DFT results

Formula, Functional, Remark, Result
single Ru adatom on Cu(100) with 0.25 ML Mg substituted into the top layer, transition-state theory on RPBE with r²SCAN+rVV10's prefactor, "not checked against measurements; the adatom is metastable, as it's lower once it enters or rearranges the surface; the added element's arrangement is assumed", per-path rate constant for hopping in the lowest-barrier direction at 25 °C 0.43 s⁻¹; per-path rate constant for hopping in the lowest-barrier direction at 100 °C 180 s⁻¹; per-path rate constant for hopping in the lowest-barrier direction at 250 °C 170000 s⁻¹; per-path rate constant for hopping in the lowest-barrier direction at 400 °C 7.9e+06 s⁻¹
a single Mo adatom on Co(0001) with Mo in a quarter of its top layer, transition-state theory on r²SCAN+rVV10 with RPBE's prefactor, not checked against measurements; the added element's arrangement is assumed, per-path rate constant for hopping in the lowest-barrier direction at 25 °C 6.4e+08 s⁻¹; per-path rate constant for hopping in the lowest-barrier direction at 100 °C 3.6e+09 s⁻¹; per-path rate constant for hopping in the lowest-barrier direction at 250 °C 2.6e+10 s⁻¹; per-path rate constant for hopping in the lowest-barrier direction at 400 °C 7.7e+10 s⁻¹
single Ru adatom on one pseudomorphic layer of Rh grown on Ir(111), transition-state theory on r²SCAN+rVV10, not checked against measurements; the added element's arrangement is assumed, per-path rate constant for hopping in the lowest-barrier direction at 25 °C 7.7e+08 s⁻¹; per-path rate constant for hopping in the lowest-barrier direction at 100 °C 3.7e+09 s⁻¹; per-path rate constant for hopping in the lowest-barrier direction at 250 °C 2.2e+10 s⁻¹; per-path rate constant for hopping in the lowest-barrier direction at 400 °C 6.1e+10 s⁻¹
single Si adatom on unpassivated Ti-terminated TiN(111), transition-state theory on RPBE with rev-vdW-DF2's prefactor, the same calculation in r2SCAN+rVV10 missed its lab check on barriers; the program warned about an electronic state; the slab's magnetism may be an artefact, per-path rate constant for hopping in the lowest-barrier direction at 25 °C 2.2e+08 s⁻¹; per-path rate constant for hopping in the lowest-barrier direction at 100 °C 1.6e+09 s⁻¹; per-path rate constant for hopping in the lowest-barrier direction at 250 °C 1.5e+10 s⁻¹; per-path rate constant for hopping in the lowest-barrier direction at 400 °C 5.4e+10 s⁻¹
a single Mo adatom on Ti(0001) under 1.5% of biaxial compression, transition-state theory on RPBE with PBEsol's prefactor, "not checked against measurements; functionals disagree on its spin; only a scale, as the barrier is under 3 kT", per-path rate constant for hopping in the lowest-barrier direction at 250 °C 8.8e+10 s⁻¹; per-path rate constant for hopping in the lowest-barrier direction at 400 °C 1.7e+11 s⁻¹
single W adatom on Ru(0001) with 0.25 ML Si substituted into the top layer, transition-state theory on PBEsol, not checked against measurements; the added element's arrangement is assumed, per-path rate constant for hopping in the lowest-barrier direction at 25 °C 9.8 s⁻¹; per-path rate constant for hopping in the lowest-barrier direction at 100 °C 1900 s⁻¹; per-path rate constant for hopping in the lowest-barrier direction at 250 °C 780000 s⁻¹; per-path rate constant for hopping in the lowest-barrier direction at 400 °C 2.2e+07 s⁻¹
single Ru adatom on W(110) with 0.25 ML Cr substituted into the top layer, transition-state theory on PBEsol, not checked against measurements; the added element's arrangement is assumed, per-path rate constant for hopping in the lowest-barrier direction at 25 °C 9.8e-08 s⁻¹; per-path rate constant for hopping in the lowest-barrier direction at 100 °C 0.00073 s⁻¹; per-path rate constant for hopping in the lowest-barrier direction at 250 °C 19 s⁻¹; per-path rate constant for hopping in the lowest-barrier direction at 400 °C 5300 s⁻¹
single Mo adatom on Ta(110) with 0.25 ML Ag substituted into the top layer, transition-state theory on RPBE with r²SCAN+rVV10's prefactor, not checked against measurements; the added element's arrangement is assumed, per-path rate constant for hopping in the lowest-barrier direction at 25 °C 3.9e-07 s⁻¹; per-path rate constant for hopping in the lowest-barrier direction at 100 °C 0.0029 s⁻¹; per-path rate constant for hopping in the lowest-barrier direction at 250 °C 73 s⁻¹; per-path rate constant for hopping in the lowest-barrier direction at 400 °C 20000 s⁻¹
isolated Pd atom on H–Si(111) with one H bonded to every outermost Si atom, transition-state theory on HSE06//r²SCAN+rVV10 with r²SCAN+rVV10's prefactor, "the same calculation in r2SCAN+rVV10 missed its lab check on barriers; it lies within the top layers, so is no ordinary adatom", per-path rate constant for hopping in the lowest-barrier direction at 25 °C 8.2e+06 s⁻¹; per-path rate constant for hopping in the lowest-barrier direction at 100 °C 1.1e+08 s⁻¹; per-path rate constant for hopping in the lowest-barrier direction at 250 °C 2.3e+09 s⁻¹; per-path rate constant for hopping in the lowest-barrier direction at 400 °C 1.2e+10 s⁻¹
Al adatom on Mo(110), transition-state theory on PBEsol with r²SCAN+rVV10's prefactor, the same calculation in r2SCAN+rVV10 missed its lab check on barriers, per-path rate constant for hopping in the lowest-barrier direction at 25 °C 61000 s⁻¹; per-path rate constant for hopping in the lowest-barrier direction at 100 °C 2.3e+06 s⁻¹; per-path rate constant for hopping in the lowest-barrier direction at 250 °C 1.4e+08 s⁻¹; per-path rate constant for hopping in the lowest-barrier direction at 400 °C 1.4e+09 s⁻¹
Ir adatom on Rh(111), transition-state theory on RPBE with PBEsol's prefactor, the same calculation in r2SCAN+rVV10 missed its lab check on barriers; functionals disagree on its spin, per-path rate constant for hopping in the lowest-barrier direction at 25 °C 7.5e+08 s⁻¹; per-path rate constant for hopping in the lowest-barrier direction at 100 °C 3.7e+09 s⁻¹; per-path rate constant for hopping in the lowest-barrier direction at 250 °C 2.3e+10 s⁻¹; per-path rate constant for hopping in the lowest-barrier direction at 400 °C 6.2e+10 s⁻¹
lone Cu adatom on the bare (001) facet of tetragonal W₂N (isotypic with β-Mo₂N), transition-state theory on rev-vdW-DF2, "the same calculation in r2SCAN+rVV10 missed its lab check on barriers; the surface is metastable, as it has a lower form", per-path rate constant for hopping in the lowest-barrier direction at 25 °C 3.3e-05 s⁻¹; per-path rate constant for hopping in the lowest-barrier direction at 100 °C 0.11 s⁻¹; per-path rate constant for hopping in the lowest-barrier direction at 250 °C 1200 s⁻¹; per-path rate constant for hopping in the lowest-barrier direction at 400 °C 190000 s⁻¹